| Formula | Functional | Remark | Result |
|---|---|---|---|
| Σ85 (760)[001] symmetric tilt grain boundary in fcc Cu | PBEsol + Landauer transport | the same calculation in r2SCAN missed its lab check; a lower structure may exist; may depend on the cell's size | specific resistance 0.0453 fΩ m²; 1 − T̄ (T̄ = mean electron transmission probability) 5.04 %; specific Landauer conductance (per unit area) 1.114 ×10¹⁵ S/m² |
| Mo((CH3)3CNH2)(NH2) adsorbed on Mo/N-terminated β-Mo2N(001) | optB88-vdW//rev-vdW-DF2 | the same calculation in rev-vdW-DF2 missed its lab check | energy of formation from Mo(s), CH4(g), NH3(g) and H2(g) 1.29 eV |